Computed values

## La5Ir2Pt (Cmcm)
DFT (r2SCAN) results
computed Eg (with SOC): 0.00 eV